tetragonal Co2VO6 [#136] by r²SCAN => formation energy -1.7 eV/atom